Computed values

When YAgF₄ (yttrium silver fluoride) [#166] is calculated with LDA, the calculated smallest direct gap is 2.248 eV.

When the (001) surface of SrCaGe (strontium calcium germanide) [#62] (18.4 Å thin film) is calculated with PBE+D3(BJ) (remark: doubtful: it includes the strain energy of another functional's geometry), the surface energy is 0.80 J/m2.

When the (110) surface of rock-salt TaC [Fm-3m] (11.0 Å film) is calculated with PBEsol, the density of states within about 0.2 eV of the Fermi level is 0.368 states/eV per atom.

We ran r2SCAN on the (11-20) surface of CsCd4As3 [R-3m] (6.7 Å film) and found that its ionization energy is 4.11 eV.

We ran Stillinger-Weber (force field) on an atomically thin sheet of WMo₂S₄TeSe and found that its energy of mixing from WMo2S4Se2 and WMo2S4Te2 as such sheets is 36.96 meV/atom.

When a (110)-oriented NiCuSe₂S₂ surface [#10] (8.7 Å thin film) is calculated with PBE, the work function is 4.93 eV.

When ZrWS₃Se [#156] is calculated with r2SCAN (remark: doubtful: the average over energy may be far from the value at the Fermi level itself, and can even change the other way), the density of states within about 0.4 eV of the Fermi level is 0.169 states/eV per atom.

When the (10-10) surface of Zr-Ti compound ZrTi₂ [#191] (4.0 Å thin film) is calculated with EAM (force field), the surface energy is 1.49 J/m2.